First-principles data

film of ZrS2 (0001) on CaMg2N2 (0001) by r2SCAN+rVV10 → W_sep 0.883 J/m², shortest nearest-neighbor distance across the interface 2.97 Å, dipole-induced potential shift at the interface 2.23 eV
film of Cu2SnTe3 (121) on WC (10-11), lattice match 4 by r2SCAN+rVV10 → W_sep 2.12 J/m², shortest nearest-neighbor distance across the interface 2.64 Å, ΔΦ (Cu2SnTe3 relative to WC) 0.665 eV
film of SiS2 (010) on PbS (100) by r2SCAN+rVV10 → W_sep 0.225 J/m², shortest nearest-neighbor distance across the interface 3.43 Å, dipole-induced potential shift at the interface -0.0685 eV
film of CuTe (001) on trigonal La2O3 (0001) by r2SCAN+rVV10 (remark: this method failed a lab check: work of separation) → W_sep 0.327 J/m²
P-421m BaSe3(001) on C2221 Y3TaO7(010) by r2SCAN+rVV10 → W_sep 0.836 J/m², shortest nearest-neighbor distance across the interface 2.40 Å, dipole-induced potential shift at the interface -0.0583 eV
film of TiPtGe (100) on monoclinic Ga2O3 (100) by r2SCAN+rVV10 → W_sep 0.838 J/m², shortest nearest-neighbor distance across the interface 2.30 Å, dipole-induced potential shift at the interface 0.207 eV
Pnma Co2Si(100) on Pmc21 InGaN2(110) [wurtzite (10-10)] by r2SCAN+rVV10 (remark: this method failed a lab check: work of separation) → W_sep 2.86 J/m²
Pnma YScO3(001) on Pnma Sb2Se3(100) by r2SCAN+rVV10 → W_sep 0.645 J/m², shortest nearest-neighbor distance across the interface 2.10 Å, dipole-induced potential shift at the interface -0.571 eV
film of CrO2 (110) on Zn2SnO4 (001) [spinel (100)] by r2SCAN+rVV10 (remark: this method failed a lab check: work of separation) → W_sep 0.877 J/m²
I-4 Ni3P(110) on P213 CoSi(100), fit 3 by r2SCAN+rVV10 → W_sep 3.27 J/m², shortest nearest-neighbor distance across the interface 2.19 Å, ΔΦ (Ni3P relative to CoSi) 0.293 eV
film of YGe (111) on TiSi2 (111) [Fddd] by r2SCAN+rVV10 → W_sep 1.97 J/m², shortest nearest-neighbor distance across the interface 2.35 Å, ΔΦ (YGe relative to TiSi2) -0.802 eV
film of SrHCl (001) on Ge (100) by r2SCAN+rVV10 → W_sep 0.326 J/m², shortest nearest-neighbor distance across the interface 3.57 Å, dipole-induced potential shift at the interface 0.532 eV